Calculated properties

(101) surface of α-cristobalite SiO2 with 4.9 Q³ silanols/nm², band of the bend of OH bonded to Hf and Sn (mixed with the bend of OH bonded to Si; the higher in wavenumber of 2 such; one mode per cell) at the reacting site after the step Sn-O-H* + HfCl4 → Sn-O-HfCl3* + HCl (earlier: SnCl4 binds at O-H and loses Cl as HCl, then H2O replaces the grafted group's Cl with OH, releasing HCl (three times)), 1.6 nm² surface cell | rev-vdW-DF2 (remark: not checked against measurements; the product may have lower forms) | infrared intensity (per cell, field normal to the surface) 10 km/mol